First-principles data

At the r2SCAN+rVV10 level, (0001)-oriented wurtzite Zn0.67Mg0.33O between short-circuited hafnium-terminated HfN(111) electrodes (8 cation planes thick, ordered alloy with zigzag chains of the rarer cation, rock-salt HfN strained to fit the film, single domain, at the interface that the polarization points toward) (remark: not checked against measurements; an interface reacted) shows an areal number density of film Mg to electrode Hf contacts of 11.0 per nm², a shortest Mg(film)–Hf(electrode) distance of 3.72 Å and an average Mg(film)–Hf(electrode) contact distance of 3.72 Å.